First-principles data

trigonal TiS2 (P-3m1), neutral titanium vacancy, 27-atom supercell by LDA => density of states within about 0.4 eV of the Fermi level 0.368 states/eV per atom
AlB2-type NbB2, neutral niobium vacancy, 24-atom supercell by AM05 => density of states within about 0.4 eV of the Fermi level 0.254 states/eV per atom
HfTiS2Se2, In substituting for Hf in a sheet, 25% In by WC => density of states within about 0.4 eV of the Fermi level 0.172 states/eV per atom
hexagonal SrAs (P-62m) by PBEsol => density of states within about 0.4 eV of the Fermi level 0.103 states/eV per atom
orthorhombic NiAl (Cmmm), (110) biaxial strain, ε∥ = +1.6% by PBEsol => density of states within about 0.4 eV of the Fermi level 0.433 states/eV per atom
triclinic SnSi5C3Ge3 (P1) by r2SCAN+SOC => density of states within about 0.4 eV of the Fermi level 0.087 states/eV per atom
TaNb2Ge6 (C222) by PBEsol => density of states within about 0.4 eV of the Fermi level 0.347 states/eV per atom, energy of mixing from TaGe2 and NbGe2 in the P6222 structure -1.200 meV/atom
tetragonal ordered Pb2Si0.5Ge0.5 (P4/mmm) by r²SCAN => density of states within about 0.4 eV of the Fermi level 0.368 states/eV per atom